Calculations on BaSrCd2Bi2H2 (space group P21/m) (superlattice period 2 + 2) with DFT (r2SCAN) (remark: doubtful) yield an extinction coefficient k at 589 nm of 1.222.